First-principles data

HfGeO4 in P4/nbm by PBE → theoretical E_g^dir 3.850 eV
Ni4AlSi in P-6m2 by PBE → cell volume per atom 11.4 Å^3/atom
GeSi9C2 in P3m1, under biaxial strain of +0.75% in the (0001) plane by PBE → lattice parameter a 3.676 Å, c-axis length 18.27 Å, volumetric mass density 2.714 g cm⁻³, mean nearest-neighbor separation 2.169 Å, shortest Ge–neighbor distance in the first coordination shell 2.338 Å, maximum first-shell Ge–neighbour separation r_max 2.413 Å
CuHV2O6 in R3 by PET-MAD-S 1.6 (machine-learned potential) (remark: without LO-TO splitting) → highest-frequency Γ mode without LO–TO splitting 1253 cm⁻¹
InGaSeS in P3m1, at 2 GPa by PBE+D3(BJ) → m_e* 0.12 mₑ
Hg2SSe in Pmn21 by revPBE → theoretical VBM–CBM gap 0.00 eV
Sn2WSiO8 in R3m by PBEsol → cell volume per atom 26.6 Å^3/atom
Sr2Cu3O4I2 in I4/mmm by PBEsol → cell volume per atom 19.7 Å^3/atom